First-principles data

HSE06 gives Li on Al's site in wurtzite AlN in P63mc (charge -1, spin 1/2, about C3v symmetry, nucleus: N with 3 Al at 1.89 Å and 1 Li at 2.37 Å, with the most spin) an a<sub>iso</sub>(¹⁴N) of 22.5 MHz, a ¹⁴N anisotropic hyperfine constant b (A∥ = a + 2b) of 34.7 MHz, an e²Qq/h (¹⁴N) of 5.35 MHz, a quadrupole asymmetry parameter of 0.00, a spin density integrated over the atom's Voronoi cell of 0.742 electrons and a PAW-sphere s spin population of the atom of 0.017 electrons.